Calculated properties

Crystal  Method  Remark  Nearest-neighbour distance to Se at the preferred adsorption site [angstrom]  Height above the topmost atom of the clean surface at the most stable adsorption site [angstrom]  Bader charge at the most stable site [e]  Magnitude of the Hirshfeld atomic spin population N↑ − N↓ of the adatom at the minimum-energy site [Bohr magnetons]
isolated Os adatom on single-layer WSe2  r2SCAN+rVV10  the adatom is metastable, as it's lower once it enters or rearranges the surface  2.34  1.11  0.07  1.31